Task: estimate the r2SCAN+D3(BJ) result for Na3LiH12Si8O24 (P1) (remark: doubtful: it includes the strain energy of another functional's geometry).
Answer: formation energy -2.21 eV per atom

Task: estimate the HSEsol result for ordered Cd$_{0.8}$Zn$_{0.2}$S$_{0.8}$Te$_{0.2}$ (R3m).
Answer: theoretical widest gap near the Fermi level 0.474 eV and theoretical gap between filled and empty levels 0.474 eV

Task: estimate the PBEsol result for NiRhTa$_6$ (Pm$\bar{3}$).
Answer: volume 16.3 Å³ per atom

Q: What does r2SCAN give for ReW$_2$S$_4$Se$_2$ (Cm) (remark: doubtful: it includes the strain energy of another functional's geometry)?
A: The formation energy is -0.63 eV per atom.

Q: What does PBEsol give for a slab model of the (100) surface of Sn$_6$Au$_2$Pd (roughly 10 angstroms thick, using the ordered phase's crystallographic axes, outermost tin atoms replaced by germanium)?
A: The work function is 4.58 eV.

Task: estimate the PBEsol result for a neutral Ti-on-Cu antisite in Ti4MnCu (P4/mmm) (24-atom cell).
Answer: density of states within about 0.4 eV of the Fermi level 1.417 states/eV per atom, spin polarisation near the Fermi level -1.93 %, net spin moment of the cell 2.249 μB and largest spin moment on one atom 0.950 μB

Task: estimate the HSE06 result for a neutral hafnium monovacancy (8-fold site) in a sheet of Hf$_3$Se$_2$ (20-atom supercell).
Answer: theoretical gap between filled and empty levels 0.000 eV

Task: estimate the r2SCAN result for a Cu$_2$PdTi$_2$(110) slab (P4/nmm) (6.7 Å thick layer).
Answer: mean distance to the nearest neighbour 2.544 Å, distance between the film's outermost nuclei 4.579 Å and shortest distance between two atoms 2.482 Å